{"compound": "cubic CeO₂", "method": "PBEsol", "minimum optical phonon frequency ω_min at the Γ point (imaginary modes negative) [cm-1]": 279.8, "relative permittivity ε_r (electronic contribution, averaged over directions)": 7.818, "isotropically averaged refractive index n(λ → ∞)": 2.796, "extraordinary minus ordinary refractive index": 0.000, "lab value": "electronic permittivity 5.31 (fluorite), refractive index 2.42 (at 589 nm)"}
{"compound": "zinc-blende GeC", "space_group": "F4̄3m", "system": "uniaxial strain ε = +3.6% along [111]", "method": "GFN1-xTB (tight binding)", "minimum optical phonon frequency ω_min at the Γ point (imaginary modes negative) [cm-1]": 544.3}
{"compound": "TiSiS4", "space_group": "P-4m2", "method": "r²SCAN+rVV10", "minimum optical phonon frequency ω_min at the Γ point (imaginary modes negative) [cm-1]": 41.31}
{"compound": "Hg₂SSe", "space_group": "P3m1", "system": "uniaxial strain ε = +2% along [0001]", "method": "r2SCAN", "minimum optical phonon frequency ω_min at the Γ point (imaginary modes negative) [cm-1]": 19.97}
{"compound": "L10 FeNi", "space_group": "P4/mmm", "method": "PBEsol", "minimum optical phonon frequency ω_min at the Γ point (imaginary modes negative) [cm-1]": 212.0}
{"compound": "BN", "space_group": "P6̄m2", "system": "biaxially strained by -1.6% in the (0001) plane", "method": "r²SCAN+rVV10", "minimum optical phonon frequency ω_min at the Γ point (imaginary modes negative) [cm-1]": 53.91}
{"compound": "TiSe₂", "space_group": "P4₂/nmc", "system": "at 8 GPa", "method": "PBEsol", "minimum optical phonon frequency ω_min at the Γ point (imaginary modes negative) [cm-1]": -73.29}
{"compound": "Fe₅Co₂Ni₃", "space_group": "P2/m", "method": "MEAM (force field)", "minimum optical phonon frequency ω_min at the Γ point (imaginary modes negative) [cm-1]": 37.75}